When an ordered monolayer of the carboxylic acid C13H23F3O2 (R-COOH → RCOO* + ½ H2, R = 12,12,12-trifluorododecyl) on unmodified tungsten (110) (Γ = 3.54 molecules nm⁻², 1/cell) is calculated with BEEF-vdW on rev-vdW-DF2 geometries (remark: not checked against measurements; a carboxylate has bent over, and binds through its carbon too), the energy change per molecule on reaction of the gas with the uncoated surface (negative if energy is released) is -2.57 eV.